Calculations on Rb$_{2}$Li$_{2}$ZrS$_{4}$ (rubidium lithium zirconium sulfide) in C2 with LDA (remark: doubtful: it includes the strain energy of another functional's geometry) yield a total energy with respect to the C222 configuration with 100% unlike-atom pairs of 114.2 meV/atom.

Calculations on Cs$_{2}$Cu$_{2}$HfSe$_{4}$ (cesium copper hafnium selenide) in P2 (C222 order with 50% unlike pairs) with r2SCAN yield a total energy with respect to the C222 configuration with 100% unlike-atom pairs of 42.98 meV/atom.

With PBEsol, we obtain for Cs$_{2}$Cu$_{2}$ZrTe$_{4}$ (cesium copper zirconium telluride) in P1 a total energy with respect to the C222 configuration with 100% unlike-atom pairs of 115.3 meV/atom.